Computed values

When rhombohedral TaNi₃ (#166) is calculated with DFT-r2SCAN, the lattice parameter a is 5.087 Å, the lattice parameter c is 19.32 Å, the crystal density is 12.33 g cm⁻³, the mean distance to the closest neighbouring atom is 2.512 Å and the minimum interatomic distance is 2.479 Å.
When the (11-20) surface of Co2Pd3Ni (P3m1) (7.9 Å film) is calculated with DFT-HSE06, the vacuum work function is 4.50 eV.
We ran DFT-PBEsol on a Ge substitutional on In in hexagonal LaZnIn (#186) (substitution level 1/8) and found that its substitutional energy is -0.36 eV.
We ran DFT-PBEsol on orthorhombic AuBiOS (#67) and found that its DOS near E_F (about ±0.4 eV) is 0.049 states/eV per atom.
When tetragonal Nb₅W₂ (100) (#139) (8.0 Å thick film) is calculated with r2SCAN+SOC, the calculated electronic band gap is 0.00 eV.
We ran LDA (VWN) on orthorhombic UMoC₂ (001) (#62) (11.0 Å thick film) (remark: doubtful: it includes the strain energy of another functional's geometry) and found that its γ_surf is 3.41 J m⁻².
We ran r2SCAN+SOC on tetragonal LaSc₂Al₃ (110) (#123) (4.9 Å thick film) and found that its vacuum work function is 3.08 eV.
We ran SevenNet-0 (machine-learned potential) on orthorhombic Co₂Pd₂Ni₃ (100) (#44) (6.4 Å thick film) and found that its γ_surf is 1.89 J m⁻².
We ran SOGGA11 on W substituting for Mo (site 2 of 2) in Y3MoO6 (R-3) (1 in 4) (remark: doubtful: the moment doesn't fit the electron count, so bands are partly filled on this k-mesh) and found that its calculated gap between the highest occupied and lowest unoccupied levels is 0.000 eV.
When the (110) surface of Ti4InGa (C2/m) (11.4 Å film) is calculated with DFT-HSE06 (remark: doubtful: it includes the strain energy of another functional's geometry), the γ_surf is 1.99 J m⁻².
We ran sX-LDA on a two-dimensional structure of rhombohedral Sn₃TeSe₈ (#166) (2L) and found that its calculated minimum direct band gap is 1.159 eV.
We ran DFT-r2SCAN on a Bi substitutional on Ti in trigonal Sr₃Ti₂RhO₉ (#164) (substitution level 1/6) and found that its DOS near E_F (about ±0.4 eV) is 0.220 states/eV per atom, its spin polarisation near the Fermi level is -51.25 %, its net μ_spin per cell is 2 Bohr magnetons and its maximum site-projected spin moment is 0.366 Bohr magnetons.
We ran SOGGA on tetragonal ordered YHfZn₁.₈₇₅Cd₀.₁₂₅ (#107) and found that its DOS near E_F (about ±0.4 eV) is 0.718 states/eV per atom.
We ran DFT-r2SCAN on Zr substituting for Hf in HfTiMoSi6 (P2) (1 in 4) and found that its lattice parameter a is 4.762 Å, its b lattice parameter is 6.566 Å, its lattice parameter c is 4.771 Å, its mean dopant-site bond length (CN = 10) is 2.726 Å and its volumetric strain based on volume per atom is 0.340 %.
When a B substitutional on C in tetragonal ordered Hg₀.₅Zn₀.₅C₂N₂Se₂ (#82) (substitution level 1/8) is calculated with DFT-PBEsol, the substitutional energy is 0.77 eV.
We ran DFT-r2SCAN on the (10-10) surface of SnGe (P63mc) (15.0 Å film, hydrogen-capped) and found that its distance between the slab's top and bottom atomic planes, not counting H is 13.62 Å and its closest contact distance among atoms other than hydrogen is 2.633 Å.
When a Cr substitutional on Ag in chalcopyrite silver aluminum selenide (substitution level 1/10) is calculated with DFT-r2SCAN, the lattice parameter a is 5.992 Å, the lattice parameter c is 10.94 Å, the mean dopant-site bond length (CN = 4) is 2.611 Å and the volumetric strain based on volume per atom is -0.273 %.
When tetragonal LaAgO (#129) is calculated with DFT (LDA) (remark: doubtful: it includes the strain energy of another functional's geometry), the ΔH_f is -2.12 eV atom⁻¹.
When monoclinic Y₄CuIn (010) (#11) (13.9 Å thick film) is calculated with PET-OMat-S (machine-learned potential), the γ_surf is 0.94 J m⁻².
When a neutral Zr-site vacancy (5-fold site) in hexagonal Zr₅Sb₃ (#193) (32-atom supercell, Zr-rich conditions) is calculated with DFT-HSE06 (remark: doubtful: it includes the strain energy of another functional's geometry), the energy of formation is 1.16 eV.
When tetragonal AuCu₈ (101) (#139) (9.9 Å thick film) is calculated with MS-B86bl (remark: doubtful: it includes the strain energy of another functional's geometry), the γ_surf is 1.57 J m⁻².
We ran DFT (LDA) on a neutral O-site vacancy in a sheet of vanadium oxytrifluoride (VOF₃) (supercell of 40 atoms) and found that its calculated maximum gap around the Fermi energy is 2.991 eV and its calculated gap between the highest occupied and lowest unoccupied levels is 0.316 eV.
We ran DFT (LDA) on tetragonal HfMoN (101) (#129) (8.8 Å thick film) and found that its calculated electronic band gap is 0.00 eV.
We ran DFT-PBEsol on orthorhombic TaPt (001) (#51) (10.0 Å thick film) and found that its vacuum work function is 4.22 eV.